First-principles data

At the r2SCAN level, CaZrPt2 (space group P4/mmm) shows an electric field gradient Vzz at Ca of -2.17 ×10²¹ V/m², a ηQ(Ca) of 0.00, a magnitude of the Ca quadrupole coupling constant of 2.14 MHz, a position of the highest-frequency peak in the calcium NQR spectrum of 0.459 MHz, an electric field gradient Vzz at Zr of 4.26 ×10²¹ V/m² and a ηQ(Zr) of 0.00.
According to r2SCAN+rVV10, Rb₄TlSbCl₁₂ (space group #123) has an electric field gradient Vzz at Rb of -1.06 ×10²¹ V/m², a ηQ(Rb) of 0.16, a magnitude of the Rb quadrupole coupling constant of 3.42 MHz, a position of the highest-frequency peak in the rubidium NQR spectrum of 1.72 MHz, an electric field gradient Vzz at Tl of 3.45 ×10²¹ V/m² and a ηQ(Tl) of 0.00.
At the r2SCAN level, Pt2Cu2Au3 (space group P-1) shows an electric field gradient Vzz at Cu of 1.05 ×10²¹ V/m², a ηQ(Cu) of 0.97, a magnitude of the Cu quadrupole coupling constant of 5.60 MHz and a position of the highest-frequency peak in the copper NQR spectrum of 3.21 MHz.
At the r2SCAN+rVV10 level, Cs₃Ag₂PbCl₉ (space group #164) shows an electric field gradient Vzz at Ag of -0.02 ×10²¹ V/m².
According to r2SCAN+rVV10, Ba3Sr2CaS6 (space group C2/m) has an electric field gradient Vzz at Sr of 1.69 ×10²¹ V/m², a ηQ(Sr) of 0.01, a magnitude of the Sr quadrupole coupling constant of 12.5 MHz, a position of the highest-frequency peak in the strontium NQR spectrum of 2.08 MHz, an electric field gradient Vzz at Ca of 0.33 ×10²¹ V/m² and a ηQ(Ca) of 0.13.
At the r2SCAN level, Y₄Mn₇Ge₆ (space group #229) shows an electric field gradient Vzz at Y of 4.76 ×10²¹ V/m², a ηQ(Y) of 0.00, an electric field gradient Vzz at Ge of 2.93 ×10²¹ V/m², a ηQ(Ge) of 0.35, a magnitude of the Ge quadrupole coupling constant of 13.9 MHz and a position of the highest-frequency peak in the germanium NQR spectrum of 2.29 MHz.
According to r2SCAN, La₂Au₃Al₄Sb (space group #115) has an electric field gradient Vzz at La of -6.20 ×10²¹ V/m², a ηQ(La) of 0.87, a magnitude of the La quadrupole coupling constant of 30.9 MHz, a position of the highest-frequency peak in the lanthanum NQR spectrum of 6.08 MHz, an electric field gradient Vzz at Sb of -18.4 ×10²¹ V/m² and a ηQ(Sb) of 0.00.
At the r2SCAN+rVV10 level, LiBiIn₂Cl₆ (space group #14) shows an electric field gradient Vzz at Li of -0.011 ×10²¹ V/m², a ηQ(Li) of 0.97, a magnitude of the Li quadrupole coupling constant of 0.011 MHz, a position of the highest-frequency peak in the lithium NQR spectrum of 0.006 MHz, an electric field gradient Vzz at Bi of 1.97 ×10²¹ V/m² and a ηQ(Bi) of 0.37.
At the r2SCAN+rVV10 level, C₂₄H₂₄FeN₆O₂S₂ (space group #2) shows an electric field gradient Vzz at Fe of 16.0 ×10²¹ V/m², a ηQ(Fe) of 0.47, an electric field gradient Vzz at O of -15.5 ×10²¹ V/m², a ηQ(O) of 0.92, a magnitude of the O quadrupole coupling constant of 9.59 MHz and a position of the highest-frequency peak in the oxygen NQR spectrum of 2.57 MHz.
According to r2SCAN+rVV10, C₁₄H₁₆B₂FeO₄ (space group #12) has an electric field gradient Vzz at O of 14.7 ×10²¹ V/m², a ηQ(O) of 0.21, a magnitude of the O quadrupole coupling constant of 9.07 MHz and a position of the highest-frequency peak in the oxygen NQR spectrum of 2.70 MHz.
At the r2SCAN level, Hf₄C₃S (space group #166) shows an electric field gradient Vzz at S of 3.47 ×10²¹ V/m², a ηQ(S) of 0.00, a magnitude of the S quadrupole coupling constant of 5.83 MHz and a position of the highest-frequency peak in the sulfur NQR spectrum of 2.91 MHz.
According to r2SCAN, AuHf₄N₂S (space group #187) has an electric field gradient Vzz at N of -0.28 ×10²¹ V/m², a ηQ(N) of 0.00, a magnitude of the N quadrupole coupling constant of 0.140 MHz, a position of the highest-frequency peak in the nitrogen NQR spectrum of 0.105 MHz, an electric field gradient Vzz at S of 4.98 ×10²¹ V/m² and a ηQ(S) of 0.00.
At the r2SCAN+U level, Rb2Cr(SO4)2·6H2O (space group P21/c) shows an electric field gradient Vzz at Rb of -1.48 ×10²¹ V/m², a ηQ(Rb) of 0.83, a magnitude of the Rb quadrupole coupling constant of 4.79 MHz, a position of the highest-frequency peak in the rubidium NQR spectrum of 2.66 MHz, an electric field gradient Vzz at Cr of -5.42 ×10²¹ V/m² and a ηQ(Cr) of 0.21.
At the r2SCAN level, Cu₅Au₇Sn (space group #44) shows an electric field gradient Vzz at Sn of -6.88 ×10²¹ V/m² and a ηQ(Sn) of 0.82.
According to r2SCAN, YTiSi₃ (space group #194) has an electric field gradient Vzz at Si of -1.00 ×10²¹ V/m² and a ηQ(Si) of 0.59.
According to r2SCAN+rVV10, Cs2ReI2Br4 (space group I4/mmm) has an electric field gradient Vzz at Cs of 1.26 ×10²¹ V/m², a ηQ(Cs) of 0.00, a magnitude of the Cs quadrupole coupling constant of 0.104 MHz, a position of the highest-frequency peak in the cesium NQR spectrum of 0.022 MHz, an electric field gradient Vzz at Re of 3.33 ×10²¹ V/m² and a ηQ(Re) of 0.00.
According to r2SCAN+rVV10, Rb₂Ga₂Sb₂Se (space group #12) has an electric field gradient Vzz at Rb of 4.11 ×10²¹ V/m², a ηQ(Rb) of 0.59, a magnitude of the Rb quadrupole coupling constant of 13.3 MHz, a position of the highest-frequency peak in the rubidium NQR spectrum of 7.00 MHz, an electric field gradient Vzz at Ga of 4.90 ×10²¹ V/m² and a ηQ(Ga) of 0.28.
According to r2SCAN, Sc₂VO₄(AsO₄) (space group #119) has an electric field gradient Vzz at V of -4.05 ×10²¹ V/m², a ηQ(V) of 0.00, a magnitude of the V quadrupole coupling constant of 5.09 MHz, a position of the highest-frequency peak in the vanadium NQR spectrum of 1.09 MHz, an electric field gradient Vzz at As of -2.98 ×10²¹ V/m² and a ηQ(As) of 0.00.
At the r2SCAN+rVV10 level, C₄H₈Cl₃NO (space group #9) shows an electric field gradient Vzz at O of -13.4 ×10²¹ V/m², a ηQ(O) of 0.42, a magnitude of the O quadrupole coupling constant of 8.31 MHz, a position of the highest-frequency peak in the oxygen NQR spectrum of 2.42 MHz, an electric field gradient Vzz at N of -7.85 ×10²¹ V/m² and a ηQ(N) of 0.10.
At the r2SCAN level, La₂NiAu₃Sn₄ (space group #115) shows an electric field gradient Vzz at La of 4.50 ×10²¹ V/m², a ηQ(La) of 0.24, a magnitude of the La quadrupole coupling constant of 22.4 MHz, a position of the highest-frequency peak in the lanthanum NQR spectrum of 4.78 MHz, an electric field gradient Vzz at Ni of -0.88 ×10²¹ V/m² and a ηQ(Ni) of 0.00.
At the r2SCAN+rVV10 level, HfNbTe₄ (space group #12) shows an electric field gradient Vzz at Hf of -14.8 ×10²¹ V/m², a ηQ(Hf) of 0.29, a magnitude of the Hf quadrupole coupling constant of 1206 MHz, a position of the highest-frequency peak in the hafnium NQR spectrum of 256 MHz, an electric field gradient Vzz at Nb of -6.57 ×10²¹ V/m² and a ηQ(Nb) of 0.52.
According to r2SCAN, Zr₂Cr₃Ir (space group #63) has an electric field gradient Vzz at Zr of -1.71 ×10²¹ V/m², a ηQ(Zr) of 0.17, a magnitude of the Zr quadrupole coupling constant of 7.26 MHz and a position of the highest-frequency peak in the zirconium NQR spectrum of 2.16 MHz.
At the r2SCAN+U level, sodium ferrite (space group #33) shows an electric field gradient Vzz at Na of -0.67 ×10²¹ V/m², a ηQ(Na) of 0.46, a magnitude of the Na quadrupole coupling constant of 1.69 MHz, a position of the highest-frequency peak in the sodium NQR spectrum of 0.876 MHz, an electric field gradient Vzz at Fe of 0.69 ×10²¹ V/m² and a ηQ(Fe) of 0.84.
At the r2SCAN level, LiTbGe (space group #189) shows an electric field gradient Vzz at Li of 0.05 ×10²¹ V/m², a ηQ(Li) of 0.18, a magnitude of the Li quadrupole coupling constant of 0.044 MHz and a position of the highest-frequency peak in the lithium NQR spectrum of 0.022 MHz.